r²SCAN predicts that InAl7N8 in Cm has a net spin moment of 0.00 μ_B/atom.